Calculated properties

r²SCAN+rVV10 run on Al₂NiSe₄ (space group #166) finished: Ni-site V_zz = 1.15 ×10²¹ V/m², asymmetry parameter of the electric field gradient at Ni = 0.10, absolute value of eQV_zz/h at the nickel nucleus = 4.52 MHz, highest pure quadrupole resonance frequency of nickel = 2.26 MHz, Al-site V_zz = -2.32 ×10²¹ V/m², asymmetry parameter of the electric field gradient at Al = 0.02